According to r2SCAN, Cu3Ti4Zr2N3 in C2/c has a mean atoms-in-molecules (AIM) charge on Zr of 1.56 e, a mean atoms-in-molecules (AIM) charge on Ti of 1.46 e, a mean atoms-in-molecules (AIM) charge on Cu of -1.10 e and a mean atoms-in-molecules (AIM) charge on N of -1.88 e. At the r2SCAN level, Pt14NiCr in P4/mmm shows a mean atoms-in-molecules (AIM) charge on Cr of 1.22 e, a mean atoms-in-molecules (AIM) charge on Ni of 0.58 e and a mean atoms-in-molecules (AIM) charge on Pt of -0.13 e. At the r2SCAN level, HfZn3 in Cmcm shows a mean atoms-in-molecules (AIM) charge on Hf of 1.39 e and a mean atoms-in-molecules (AIM) charge on Zn of -0.46 e. At the r2SCAN level, Sc6Co2Sn in Immm shows a mean atoms-in-molecules (AIM) charge on Sc of 1.17 e, a mean atoms-in-molecules (AIM) charge on Co of -2.36 e and a mean atoms-in-molecules (AIM) charge on Sn of -2.29 e. At the r2SCAN level, Zr2Ni3P3 in Pnma shows a mean atoms-in-molecules (AIM) charge on Zr of 1.74 e, a mean atoms-in-molecules (AIM) charge on Ni of -0.06 e and a mean atoms-in-molecules (AIM) charge on P of -1.10 e. According to r2SCAN, In2Ni2Ca3 in Pbcm has a mean atoms-in-molecules (AIM) charge on Ca of 1.32 e, a mean atoms-in-molecules (AIM) charge on Ni of -0.98 e and a mean atoms-in-molecules (AIM) charge on In of -0.99 e. At the r2SCAN level, Pd4In3Ga in P4/mmm shows a mean atoms-in-molecules (AIM) charge on Pd of -0.60 e, a mean atoms-in-molecules (AIM) charge on In of 0.61 e and a mean atoms-in-molecules (AIM) charge on Ga of 0.57 e. According to r2SCAN, In4Pt3Ba in R-3m has a mean atoms-in-molecules (AIM) charge on Ba of 1.31 e, a mean atoms-in-molecules (AIM) charge on Pt of -1.30 e and a mean atoms-in-molecules (AIM) charge on In of 0.65 e. According to r²SCAN+U, Ti4YCa3O12 in Pm has a mean atoms-in-molecules (AIM) charge on Ca of 1.60 e, a mean atoms-in-molecules (AIM) charge on Y of 2.24 e, a mean atoms-in-molecules (AIM) charge on Ti of 2.30 e and a mean atoms-in-molecules (AIM) charge on O of -1.35 e. At the r²SCAN+rVV10 level, LiEuBi in Pnma shows a mean atoms-in-molecules (AIM) charge on Li of 0.85 e, a mean atoms-in-molecules (AIM) charge on Eu of 1.23 e and a mean atoms-in-molecules (AIM) charge on Bi of -2.09 e. According to r²SCAN+rVV10, C14H10CdN6Zn in Cccm has a mean atoms-in-molecules (AIM) charge on Cd of 1.37 e, a mean atoms-in-molecules (AIM) charge on Zn of 1.09 e, a mean atoms-in-molecules (AIM) charge on C of 0.37 e, a mean atoms-in-molecules (AIM) charge on N of -1.41 e and a mean atoms-in-molecules (AIM) charge on H of 0.08 e. At the r2SCAN level, Cu5Mg8Y5 in Pmma shows a mean atoms-in-molecules (AIM) charge on Y of 1.48 e, a mean atoms-in-molecules (AIM) charge on Mg of 0.86 e and a mean atoms-in-molecules (AIM) charge on Cu of -2.86 e. At the r²SCAN+rVV10 level, Rb3Na2AuP2 in P63/mmc shows a mean atoms-in-molecules (AIM) charge on Rb of 0.70 e, a mean atoms-in-molecules (AIM) charge on Na of 0.79 e, a mean atoms-in-molecules (AIM) charge on Au of -0.69 e and a mean atoms-in-molecules (AIM) charge on P of -1.50 e. According to r2SCAN, GaGdRb2Si4O12 in C2/c has a mean atoms-in-molecules (AIM) charge on Rb of 0.89 e, a mean atoms-in-molecules (AIM) charge on Gd of 2.26 e, a mean atoms-in-molecules (AIM) charge on Ga of 2.00 e, a mean atoms-in-molecules (AIM) charge on Si of 3.33 e and a mean atoms-in-molecules (AIM) charge on O of -1.61 e. At the r²SCAN+rVV10 level, C7H5FN2S in P21/c shows a mean atoms-in-molecules (AIM) charge on C of 0.27 e, a mean atoms-in-molecules (AIM) charge on H of 0.24 e, a mean atoms-in-molecules (AIM) charge on N of -1.31 e, a mean atoms-in-molecules (AIM) charge on S of 0.19 e and a mean atoms-in-molecules (AIM) charge on F of -0.69 e. At the r2SCAN level, Ba3Nb4O12 in Im-3m shows a mean atoms-in-molecules (AIM) charge on Ba of 1.57 e, a mean atoms-in-molecules (AIM) charge on Nb of 2.68 e and a mean atoms-in-molecules (AIM) charge on O of -1.29 e.